formula  system  functional  d(Si–S) of the new bond in the product [Å]  d(O–H) of the new bond in the product [Å]
α-cristobalite SiO₂ cut along the (101) plane and hydroxylated to 4.9 Q³ Si–OH groups per nm²  etch step (*O)3SiF + H2S(g) → (*O)2SiF(SH) + *OH (H2S breaking the Si-O back bond), 1.63 nm² cell  r2SCAN+rVV10  2.14  0.97